DFT results

rhombohedral digadolinium carbide (Gd2C) (No. 166) (uniaxial strain ε = -2% along [0001]) was studied in DFT-HSE06, where its theoretical E_gap equals 0.00 eV.